DFT results

LDA predicts that the (101) surface of BaMn2Sb2 (space group I4/mmm) (4.2 Å film) (remark: not the ground state; doubtful: it includes the strain energy of another functional's geometry) has a specific surface energy of 0.85 J/m². PBEsol gives the (010) Sn2CuAu surface (space group Imm2, No. 44) (15.7 Å thick film) a specific surface energy of 1.17 J/m². LDA gives the (110) MoTiSi4 surface (space group F222, No. 22) (4.0 Å thick film) a specific surface energy of 2.30 J/m². PBE gives the (110) CrS2 surface (space group I-42d, No. 122) (7.2 Å thick film) a specific surface energy of 0.01 J/m². LAK predicts that the (11-20) ordered In0.5Ga0.5Sb surface (space group P3m1, No. 156) (9.1 Å thick film) (remark: doubtful: it includes the strain energy of another functional's geometry) has a specific surface energy of 0.39 J/m². PBE gives the (11-20) anti-NiAs-type NbN surface (6.0 Å thick film) a specific surface energy of 2.49 J/m². PBEsol predicts that the (11-20) AgCo surface (space group P-6m2, No. 187) (4.0 Å thick film) has a specific surface energy of 1.47 J/m². LAK predicts that the (11-20) Al2NP surface (space group P3m1, No. 156) (6.9 Å thick film) (remark: doubtful: it includes the strain energy of another functional's geometry) has a specific surface energy of 0.42 J/m². PBE predicts that the (10-10) ZrN surface (space group P63/mmc, No. 194) (5.5 Å thick film) has a specific surface energy of 1.95 J/m². PET-OMAD-S (machine-learned potential) gives the (010) surface of ZrNb2 (space group Fmmm) (9.9 Å film) a specific surface energy of 1.71 J/m². PET-OMAD-S (machine-learned potential) gives the (110) MoB4 surface (space group Immm, No. 71) (10.1 Å thick film) a specific surface energy of 2.28 J/m². PET-OMAD-S (machine-learned potential) predicts that the (111) In3Lu surface (space group Pm-3m, No. 221) (7.8 Å thick film) has a specific surface energy of 0.69 J/m².